Simulation summary

hybrid DFT (HSE06) run on rhombohedral lead lanthanum tantalum oxide Pb2LaTaO6 (R-3, No. 148) finished: volumetric mass density = 8.842 g/cm³, avg. NN distance rNN = 2.142 Å, length of lattice vector a = 6.207 Å, lattice constant c = 14.02 Å, mean Pb-site bond distance (CN = 6) = 2.570 Å
DFT (r2SCAN) run on cubic strontium indium fluoride SrInF6 (Fm-3m, No. 225) finished: volumetric mass density = 2.930 g/cm³, avg. NN distance rNN = 2.111 Å, length of lattice vector a = 8.952 Å, mean Sr-site bond distance (CN = 6) = 2.407 Å
DFT (r2SCAN) run on hexagonal titanium palladium germanide TiPdGe (P6_3/mmc, No. 194) finished: volumetric mass density = 8.228 g/cm³, avg. NN distance rNN = 2.606 Å, length of lattice vector a = 4.335 Å, lattice constant c = 5.627 Å, mean Pd-site bond distance (CN = 11) = 2.760 Å
DFT (r2SCAN) run on orthorhombic intermetallic Ni2AuCu (Cmmm, No. 65) finished: volumetric mass density = 12.38 g/cm³, avg. NN distance rNN = 2.594 Å, length of lattice vector a = 5.187 Å, cell length b = 7.207 Å, lattice constant c = 2.711 Å, mean Cu-site bond distance (CN = 12) = 2.618 Å
DFT (r2SCAN) run on VWGe2Si2 (P4mm) finished: volumetric mass density = 8.697 g/cm³, avg. NN distance rNN = 2.568 Å, length of lattice vector a = 3.226 Å, lattice constant c = 8.001 Å, mean V-site bond distance (CN = 10) = 2.617 Å
DFT (r2SCAN) run on hexagonal intermetallic CuSn (P6/mmm, No. 191) finished: volumetric mass density = 7.913 g/cm³, avg. NN distance rNN = 2.715 Å, length of lattice vector a = 5.375 Å, lattice constant c = 4.585 Å, mean radius of the first coordination shell around the tin site = 2.832 Å
DFT (r2SCAN) run on tetragonal ordered KMgP0.5Sb0.5 (P4mm, No. 99) finished: volumetric mass density = 2.727 g/cm³, avg. NN distance rNN = 2.994 Å, length of lattice vector a = 4.626 Å, lattice constant c = 7.955 Å, mean K-site bond distance (CN = 13) = 3.714 Å
DFT (r2SCAN) run on rhombohedral AsGaPSb (R3m, No. 160) finished: volumetric mass density = 4.367 g/cm³, avg. NN distance rNN = 2.486 Å, length of lattice vector a = 3.894 Å, lattice constant c = 51.67 Å, mean Sb-site bond distance (CN = 4) = 2.964 Å
DFT (r2SCAN) run on tetragonal CHf3N2 (I4/mmm, No. 139) finished: volumetric mass density = 13.49 g/cm³, avg. NN distance rNN = 2.257 Å, length of lattice vector a = 3.213 Å, lattice constant c = 13.72 Å, mean Hf-site bond distance (CN = 6) = 2.278 Å
DFT (r2SCAN) run on cubic BN3Sn4 (Pm-3m, No. 221) finished: volumetric mass density = 7.874 g/cm³, avg. NN distance rNN = 2.405 Å, length of lattice vector a = 4.810 Å, mean Sn-site bond distance (CN = 6) = 2.405 Å
DFT (r2SCAN) run on orthorhombic hafnium zirconium molybdenum silicide Hf2ZrMoSi2 (Fmm2, No. 42) finished: volumetric mass density = 9.489 g/cm³, avg. NN distance rNN = 2.672 Å, length of lattice vector a = 5.182 Å, cell length b = 8.872 Å, lattice constant c = 9.140 Å, mean Mo-site bond distance (CN = 15) = 3.105 Å
DFT (r2SCAN) run on AlPbO3 (P-31m) finished: volumetric mass density = 6.279 g/cm³, avg. NN distance rNN = 1.935 Å, length of lattice vector a = 5.058 Å, lattice constant c = 6.738 Å, mean Pb-site bond distance (CN = 3) = 2.086 Å
DFT (PBEsol) run on Rb2LuGaBr3Cl3 (P1) finished: volumetric mass density = 3.885 g/cm³, avg. NN distance rNN = 2.789 Å, length of lattice vector a = 7.381 Å, cell length b = 7.686 Å, lattice constant c = 7.780 Å, mean interatomic distance between bromine and its 2 nearest neighbouring atoms = 2.877 Å
DFT (r2SCAN) run on rhombohedral intermetallic Ta2Fe3Mn (R-3m, No. 166) finished: volumetric mass density = 12.04 g/cm³, avg. NN distance rNN = 2.556 Å, length of lattice vector a = 4.825 Å, lattice constant c = 12.00 Å, mean Fe-site bond distance (CN = 6) = 2.421 Å
DFT (r2SCAN) run on tetragonal copper cadmium tin antimonide CuCdSn2Sb4 (I-4, No. 82) finished: volumetric mass density = 5.819 g/cm³, avg. NN distance rNN = 2.647 Å, length of lattice vector a = 6.340 Å, lattice constant c = 12.78 Å, mean Cu-site bond distance (CN = 4) = 2.535 Å
DFT (r2SCAN) run on trigonal lead mercury selenide PbHgSe2 (P3m1, No. 156) finished: volumetric mass density = 6.902 g/cm³, avg. NN distance rNN = 2.761 Å, length of lattice vector a = 4.386 Å, lattice constant c = 16.34 Å, mean Pb-site bond distance (CN = 4) = 2.969 Å
DFT (r2SCAN) run on KMg2Cd2Sb3 (R-3m) finished: volumetric mass density = 4.580 g/cm³, avg. NN distance rNN = 2.920 Å, length of lattice vector a = 4.735 Å, lattice constant c = 37.97 Å, mean radius of the first coordination shell around the antimony site = 2.937 Å
DFT (PBEsol) run on monoclinic ordered Cs0.25Rb0.75PbI3 (Pm, No. 6) finished: volumetric mass density = 5.373 g/cm³, avg. NN distance rNN = 3.279 Å, length of lattice vector a = 10.33 Å, cell length b = 4.733 Å, lattice constant c = 17.32 Å, β angle of the conventional unit cell = 90.01 °
DFT (r2SCAN) run on HgGaAsTe (Cm) finished: volumetric mass density = 6.882 g/cm³, avg. NN distance rNN = 2.576 Å, mean interatomic distance between arsenic and its 4 nearest neighbouring atoms = 2.551 Å
DFT (r2SCAN) run on orthorhombic platinum silicide PtSi2 (Cmce, No. 64) finished: volumetric mass density = 8.989 g/cm³, avg. NN distance rNN = 2.438 Å, length of lattice vector a = 11.14 Å, cell length b = 5.779 Å, lattice constant c = 5.770 Å, mean Pt-site bond distance (CN = 9) = 2.567 Å
hybrid DFT (HSE06) run on orthorhombic barium strontium oxide Ba2Sr2O3 (Cmm2, No. 35) finished: volumetric mass density = 4.089 g/cm³, avg. NN distance rNN = 2.462 Å, length of lattice vector a = 8.232 Å, cell length b = 8.397 Å, lattice constant c = 5.850 Å, mean interatomic distance between barium and its 3 nearest neighbouring atoms = 2.556 Å
DFT (r2SCAN) run on Zr2RuVN4 (P3m1) finished: volumetric mass density = 7.525 g/cm³, avg. NN distance rNN = 2.130 Å, length of lattice vector a = 3.040 Å, lattice constant c = 10.77 Å, mean Ru-site bond distance (CN = 6) = 2.231 Å
DFT (PBEsol) run on orthorhombic GaNaSeTe (I2_12_12_1, No. 24) finished: volumetric mass density = 4.265 g/cm³, avg. NN distance rNN = 2.587 Å, length of lattice vector a = 6.747 Å, cell length b = 7.025 Å, lattice constant c = 9.832 Å, mean Ga-site bond distance (CN = 4) = 2.510 Å
hybrid DFT (HSE06) run on rhombohedral ordered Mg0.8Zn0.2Te (R3m, No. 160) finished: volumetric mass density = 4.055 g/cm³, avg. NN distance rNN = 2.755 Å, length of lattice vector a = 4.519 Å, lattice constant c = 55.60 Å, mean Te-site bond distance (CN = 4) = 2.772 Å